HSE06@PBE gives Ge<sub>2</sub>Bi<sub>2</sub>Te<sub>5</sub> (space group Cm) (uniaxial [010] strain of -3%, laterally clamped) (remark: doubtful) a calculated E<sub>gap</sub> of 0.76 eV.